Calculated properties

Calculations on the reaction O-H* + Ru(EtCp)2 → O-Ru(EtCp)* + EtCpH (Ru(EtCp)2 = bis(ethylcyclopentadienyl)ruthenium) at a full inhibitor layer of tris(dimethylamino)(methyl)silane (bound by SiMe(NMe2)3 + H* → SiC5H15N2* + C2H7N; 0.7 per nm²) on methylated a-SiO2 (SiOCH model) with 2.8 Si-CH3 and 1.4 OH per nm² (lateral cell area 1.45 nm², under 10 Pa of gas) with transition-state theory on ωB97M-V//r2SCAN+rVV10 (remark: not checked against measurements; one patch of a glass that a learned potential made; the slab may have a lower form; with estimated vibrations) yield a log10 of the site-normalized net reaction rate in s⁻¹ at 150 °C, with competing channels neglected of -25.2, a log10 of the site-normalized net reaction rate in s⁻¹ at 250 °C, with competing channels neglected of -20.0 and a log10 of the site-normalized net reaction rate in s⁻¹ at 350 °C, with competing channels neglected of -16.8.